Calculated properties

Task: estimate the DFT (r2SCAN) result for a Zn atom (bonded to 4 O; 2.38 Å from the defect) at an O vacancy holding two H (charge +2; as one H on metal and a hydroxyl; the missing O was bonded to 1 In and 2 Ga; nearest metals Ga at 1.7 Å, In at 2.2 Å, Ga at 2.5 Å, Zn at 3.0 Å and Ga at 3.5 Å) in low-density a-InGaZnO$_{4}$ model with ρ = 5.53 g·cm⁻³ (remark: such values missed their lab check; a learned potential made the glass).
Answer: quadrupole coupling C_Q of ⁶⁷Zn 29.3 MHz and field-gradient asymmetry η 0.58